Simulation summary

ZnSc2S4 thiospinel; DFT-r2SCAN; share of the lattice thermal conductivity that is tunnelling between modes at 300 K by the Boltzmann equation in r2SCAN 4 %; ratio of the best direction's lattice thermal conductivity to the worst's at 300 K by the Boltzmann equation in r2SCAN 1.00; lattice thermal conductivity in its worst direction at 300 K by the Boltzmann equation in r2SCAN 9.04 W/(m K); mean width of the phonons, as a share of their frequency, at 300 K by the Boltzmann equation in r2SCAN 1.5 %; lattice thermal conductivity in its best direction at 300 K by the Boltzmann equation in r2SCAN 9.04 W/(m K); free path beyond which half of the heat is carried at 300 K by the Boltzmann equation in r2SCAN 130.4 nm
tetragonal Tl2HgSnS4 (I-42m); DFT-HSE06; volume 27 Å³ per atom
orthorhombic In(SH)S (Pmn21); DFT-PBEsol; net magnetic moment 0.0 μB per atom
rhombohedral Ca3CdAl6O12 (R3m); DFT-r2SCAN; density 2.79 g/cm³; cohesive energy 5.90 eV/atom
BiCl (C2/m); r2SCAN+rVV10; volume 31 Å³ per atom
LuHgSeI (Cmcm); r2SCAN+D4; volume 35 Å³ per atom
LaBiO2Te (Cmcm); r2SCAN+rVV10; net magnetic moment 0.0 μB per atom
mixed-valence perovskite CsAuI3; r2SCAN+rVV10 with independent particles and HSE06's gap; electronic permittivity by independent particles 11.53; spread of the onset of absorption between polarisations 0.57 eV
trigonal LiSrGaH6 (P-31c); r2SCAN+rVV10; net magnetic moment 0.0 μB per atom
Nd2UO6 (Immm); DFT-HSE06 (remark: 4f levels left out); theoretical least direct gap 3.22 eV
orthorhombic CsCuO (Cmcm); r2SCAN, of the electrons alone, at long wavelengths; birefringence 0.575; refractive index 1.987
Sr2BiTaO6 (P-1); a calculation of effective masses (r2SCAN on HSE06's structure, without spin-orbit coupling); hole mass in the lightest direction 0.69 mₑ; hole mass in the heaviest direction 1.74 mₑ; holes' distance to the next band at their edge 0.04 eV; electrons' least distance to the next band, among the states near their edge 0.24 eV; holes' least distance to the next band, among the states near their edge 0.00 eV; distance from the electrons' edge to the other spin's 0.00 eV